First-principles data

Within r²SCAN+rVV10, MgPSeS2 (space group C2/m) (at 300 K) is found to have a κph of 6.0 W/(m K), a kL (no isotope scattering) of 6.1 W/(m K), a lattice thermal conductivity at a crystallite size of 100 nm of 3.5 W/(m K), a phononic thermal diffusivity of 3.7 mm²/s, a heat capacity at constant volume (Cv) of 1.61 MJ/(m³ K) and a heat-capacity-weighted relative anharmonic linewidth (% of phonon frequency) of 1.4.
the barium yttrium selenide Ba₂YSe₃ (space group C2/m, no. 12) (evaluated at temperature T = 600 K) was studied in r²SCAN+rVV10 (remark: metallic, and in good metals electrons carry most of the heat; the lattice part leaves out scattering by electrons, so may be too high), where its κL,a equals 2.9 W/(m K), its b-direction phonon thermal conductivity kph equals 2.7 W/(m K) and its c-axis lattice thermal conductivity equals 2.7 W/(m K).